First-principles data

Within r2SCAN+D3(BJ), W4Se3STe4 [Cm] is found to have a directionally averaged hole effective mass (harmonic mean) of 1.146 mₑ, a highest Gamma-point phonon wavenumber of the calculated cell of 365.5 cm^-1 and a formation energy referenced to the Pm phases of WSeTe and WSTe of 2.239 meV/atom.
Within r2SCAN, Mg2Cd2ZnS5 [Imm2] is found to have a directionally averaged hole effective mass (harmonic mean) of 0.598 mₑ.
RbNaO [R-3m] was studied in AM05 (remark: doubtful: it relaxed to a cell whose proportions differ from the given one's by over 8%), where its directionally averaged hole effective mass (harmonic mean) equals 7.620 mₑ.
Rb2MgZn2Se4 [C2/m] was studied in LDA (remark: doubtful), where its directionally averaged hole effective mass (harmonic mean) equals 0.493 mₑ.
Within r2SCAN, HfPt2S6 [C2/m] is found to have a directionally averaged hole effective mass (harmonic mean) of 1.383 mₑ.
Within PBEsol, Na2SnGeBr6 [R3] is found to have a directionally averaged hole effective mass (harmonic mean) of 0.335 mₑ, a Voigt–Reuss–Hill shear modulus of 5.29 GPa, a Young's modulus E in the Hill approximation of 14.17 GPa, a C11 of 18.83 GPa and a C12 of 11.45 GPa.
Within PBEsol, Y2ScIn3Se6 [C2/m] (remark: doubtful: it relaxed to a cell whose proportions differ from the given one's by over 8%) is found to have a directionally averaged hole effective mass (harmonic mean) of 0.183 mₑ, a Voigt–Reuss–Hill shear modulus of 26.10 GPa, a Young's modulus E in the Hill approximation of 65.39 GPa, a highest Gamma-point phonon wavenumber of the calculated cell of 228.0 cm^-1, a formation energy referenced to the R-3m phases of ScInSe2 and YInSe2 of 4.860 meV/atom and a polycrystalline Poisson's ratio ν (Hill average) of 0.253.
Within PBEsol, CsRbSe [F-43m] (remark: doubtful) is found to have a directionally averaged hole effective mass (harmonic mean) of 2.036 mₑ.